Formula, Symmetry, System, Functional, Result
hexagonal Ac3In, P63/mmc, "neutral actinium vacancy (V_Ac), 24 atoms per supercell", r2SCAN+D3(BJ), DOS near E_F (about ±0.4 eV) 1.004 states/eV per atom
marcasite FeTe2, Pnnm, "neutral Li interstitial, 24-atom cell", r2SCAN, DOS near E_F (about ±0.4 eV) 0.566 states/eV per atom
tetragonal NbSiAs, P4/nmm, -, r2SCAN+rVV10, DOS near E_F (about ±0.4 eV) 0.221 states/eV per atom
orthorhombic ScHfCo2In, Cmmm, -, LDA, DOS near E_F (about ±0.4 eV) 0.970 states/eV per atom
tetragonal Ti5Se4, I4/m, "neutral carbon interstitial defect (C_i), 27 atoms per supercell", PBE, DOS near E_F (about ±0.4 eV) 0.688 states/eV per atom
YRu2Si2, I4/mmm, "Hf substituting for Y, 1 in 5", r2SCAN, DOS near E_F (about ±0.4 eV) 0.422 states/eV per atom
cubic V4ON3, Pm-3m, -, LDA, DOS near E_F (about ±0.4 eV) 0.843 states/eV per atom; G_VRH 131.3 GPa; Hill-averaged Young's modulus 350.2 GPa; ΔE_mix vs. Fm-3m VO and Fm-3m VN -9.828 meV per atom; Poisson's ratio (Voigt–Reuss–Hill average) 0.334; polycrystalline P-wave velocity 8.990 km s⁻¹
IrPt3Si4, Pm, "neutral Ir vacancy, 32-atom cell", PBE, DOS near E_F (about ±0.4 eV) 0.219 states/eV per atom